Computed values

La<sub>4</sub>MgCo (F-43m, No. 216) was studied in r²SCAN, where its real permittivity ε′ at 633 nm equals -12 and its ε″(633 nm) equals 25.

La<sub>8</sub>As<sub>3</sub>Te<sub>4</sub>Se (R-3m, No. 166) was studied in r²SCAN+rVV10, where its real permittivity ε′ at 633 nm equals 4.9 and its ε″(633 nm) equals 1.8.

Within r²SCAN, Sr3Cu2Au4 (C2/m) is found to have a real permittivity ε′ at 633 nm of -4.4 and an ε″(633 nm) of 11.

Within r²SCAN, Co<sub>3</sub>Cu (R-3m, No. 166) is found to have a real permittivity ε′ at 633 nm of -10 and an ε″(633 nm) of 20.

Within r²SCAN, VRuAu (P4/nmm, No. 129) is found to have a real permittivity ε′ at 633 nm of 3.4 and an ε″(633 nm) of 39.

Within r²SCAN+rVV10, DyBi (Fm-3m, No. 225) is found to have a real permittivity ε′ at 633 nm of 9.3 and an ε″(633 nm) of 13.

Within r²SCAN, AgCu<sub>3</sub>S<sub>3</sub> (R-3, No. 148) is found to have a real permittivity ε′ at 633 nm of 0.94 and an ε″(633 nm) of 0.63.

ThCu2Sn2 (P4/nmm) was studied in r²SCAN, where its real permittivity ε′ at 633 nm equals 0.90 and its ε″(633 nm) equals 24.